Calculated properties

Compound; System; Functional; Remark; E_segr vs the same defect in bulk MoSi₂ (<0 = bound) [eV]
diffusion of the pair of substitutional Sn and a vacancy on Si sites along the (112)[1-10] symmetric tilt grain boundary in C11b MoSi2; -; DFT-PBEsol; not checked against measurements; -3.27
diffusion of the Si vacancy along the coincidence interface of tetragonal MoSi2(110) with Ta-terminated WC-type TaN(0001); matched at 4:9 surface cells, rotated by 0.1°, TaN strained by 2.8% and 2.5%; RPBE; "the same calculation in r2SCAN missed its lab check; an idealized interface"; -1.30
diffusion of the interstitial F along the coincidence interface of tetragonal MoSi2(110) with Ti-terminated TiN(111); matched at 4:9 surface cells, rotated by 0.1°, TiN strained by 0.9% and 0.6%; RPBE; "the same calculation in r2SCAN missed its lab check; an idealized interface"; -3.77